First-principles data

- tetragonal CaTiO3 (space group I4/mcm), +0.75% shear strain between [100] and [001]: HSE06+BSE binding energy of the first direct exciton 0.488 eV, real part of the complex refractive index at 589 nm with excitonic effects 2.473; vs measured: unstrained CaTiO3 (perovskite, Pnma): refractive index = 2.34 (mean index)
- magnesium metaborate (space group I4/m): HSE06+BSE binding energy of the first direct exciton 1.035 eV, real part of the complex refractive index at 589 nm with excitonic effects 1.671; vs measured: MgB2O4 (phase not stated): refractive index = 1.605 (at 589 nm, least principal value)
- C8H2Cl4O4 (space group C2/m): G0W0+BSE binding energy of the first direct exciton 2.251 eV, real part of the complex refractive index at 589 nm with excitonic effects 1.748
- IF5 (space group Cmc21): G0W0+BSE binding energy of the first direct exciton 2.923 eV, spectral position of the lowest-energy bright exciton 6.130 eV, real part of the complex refractive index at 589 nm with excitonic effects 1.486
- S7O6F30 (space group R-3): HSE06+BSE binding energy of the first direct exciton 2.742 eV, spectral position of the lowest-energy bright exciton 3.179 eV
- C9H5N (space group P-1): HSE06+BSE binding energy of the first direct exciton 1.762 eV, spectral position of the lowest-energy bright exciton 2.583 eV
- C4H6N4O3S2 (space group P-1): HSE06+BSE binding energy of the first direct exciton 1.987 eV, spectral position of the lowest-energy bright exciton 3.474 eV, real part of the complex refractive index at 589 nm with excitonic effects 1.868
- TiO2 (space group Fd-3m): HSE06+BSE binding energy of the first direct exciton 1.215 eV, spectral position of the lowest-energy bright exciton 3.793 eV, real part of the complex refractive index at 589 nm with excitonic effects 1.937; vs measured: TiO2 (phase not stated): refractive index = 2.9 (at 488 nm, 298 K); TiO2 (rutile, P42/mnm): exciton binding energy = 4 meV, or 0.004 eV (1.6 K, approximate, 1s exciton peak below main edge, wavelength-modulated optical absorption)
- GeBr3 (space group R-3): G0W0+BSE binding energy of the first direct exciton 1.541 eV, spectral position of the lowest-energy bright exciton 4.109 eV, real part of the complex refractive index at 589 nm with excitonic effects 1.801
- Sc2S2Se (space group R-3m): HSE06+BSE binding energy of the first direct exciton 0.315 eV, spectral position of the lowest-energy bright exciton 2.823 eV, real part of the complex refractive index at 589 nm with excitonic effects 3.156
- CdAl2O4 (space group P21/m), +2% biaxial strain in the (001) plane: HSE06+BSE binding energy of the first direct exciton 0.520 eV, spectral position of the lowest-energy bright exciton 3.809 eV, real part of the complex refractive index at 589 nm with excitonic effects 1.903
- AsN9 (space group R-3), in the SbN9 lattice: HSE06+BSE binding energy of the first direct exciton 2.263 eV, spectral position of the lowest-energy bright exciton 3.499 eV
- Ca2LaNbO6 (space group C2/m): HSE06+BSE (remark: doubtful) binding energy of the first direct exciton 0.984 eV, spectral position of the lowest-energy bright exciton 4.262 eV, real part of the complex refractive index at 589 nm with excitonic effects 2.133
- CH3N3O2S (space group P-1), ε_[001] = +3%, uniaxial: HSE06+BSE binding energy of the first direct exciton 4.013 eV, spectral position of the lowest-energy bright exciton 4.335 eV
- CaLa2TiO6 (space group R-3): HSE06+BSE (remark: doubtful) binding energy of the first direct exciton 0.781 eV, spectral position of the lowest-energy bright exciton 4.374 eV, lowest photon energy hν with α ≥ 10 μm⁻¹ 4.310 eV, reflectivity at 589 nm 14.74 %, index of refraction at 589 nm 2.246
- CH7Al3O (space group P-1), in the CH7Ga3O lattice: HSE06+BSE binding energy of the first direct exciton 0.879 eV, spectral position of the lowest-energy bright exciton 2.218 eV